* BaLaMn2S5 [P4/mmm, No. 123], I-on-S substitution (IS) (site 2 of 2), site fraction 1/20: r2SCAN meta-GGA (remark: not the ground state; doubtful) density of states within about 0.4 eV of the Fermi level 0.124 states/eV per atom
* Pd2Ni [I4/mmm, No. 139], neutral vacant Ni site (VNi), 27-site supercell: DFT (PBEsol) density of states within about 0.4 eV of the Fermi level 1.495 states/eV per atom, spin polarisation near the Fermi level -41.81 %, largest spin moment on one atom 0.881 μB